Calculated properties

clean (10-10)-oriented GaN surface, Si atom (in H7NSi3; bonded to 2 H and N, and to N of the surface; one of 2 alike) of reacted trisilylamine (split into H7NSi3 (on N) and 2 × H (on Ga)), surface coverage 1.01 nm⁻² / r2SCAN on r2SCAN+rVV10 geometries (remark: other products may be lower) / net Bader charge of the silicon atom in the ground state: 2.84 e / Bader charge on Si in the core-hole state, including the charge of the hole: 2.33 e / adsorbate's uptake of Bader electrons in response to core ionisation (overstates the charge transfer): 0.47
amorphous In-Ga-O with In:Ga = 1:5, O atom (bonded to 1 In and 3 Ga; 3.17 Å from the defect) at interstitial H (charge -1; as a hydroxyl; nearest metals Ga at 2.3 Å, Ga at 2.5 Å, Ga at 2.6 Å, Ga at 2.7 Å and Ga at 2.7 Å) / HSE06 on r2SCAN geometries (remark: such values missed their lab check; a learned potential made the glass; metals trap two of the electrons, and in HSE06 such forms are almost never as stable as charge +1; includes a lasting rearrangement of the glass) / C_Q(¹⁷O): 2.51 MHz